First-principles data

| formula | symmetry | case | observed | method | result |
|---|---|---|---|---|---|
| Sc₂O₃ | R3̄c, rhombohedral | - | Sc2O3 (bixbyite, Ia-3): band gap 6.3 eV | DFT-HSE06 | calculated smallest direct gap 6.215 eV |
| LaFeO3 | R-3c | spins up-down-up-down | LaFeO3 (Pnma): ordered moment 4.6 μB (for Fe) | HSEsol | largest spin moment on one atom 3.864 μB |
| CdIn₂SiO₆ | R3, rhombohedral | ε_[0001] = +3%, uniaxial | - | DFT-PBEsol | volume 11 Å³/atom |
| Ti₅Mg₂ | C2/m, monoclinic | ε_[010] = +0.75%, uniaxial | - | EAM (force field) | volume 19 Å³/atom |
| Ti5Ta | Amm2 | - | - | PET-OMat-S (machine-learned potential) | lowest optical phonon at the zone centre (negative if imaginary) 61.15 cm⁻¹ |
| AgC₆F₅ | Cmcm, orthorhombic | shear strain of +3.38% between the [001] and [100] directions | - | HSE06+D3 | mean electron mass 1.47 m_e |
| Ba2CdSb2 | Cmc21 | - | - | DFT (LDA) | mean electron mass 0.12 m_e |
| Ba2CdO3 | Pnma | - | - | DFT-r2SCAN | volume 18 Å³/atom |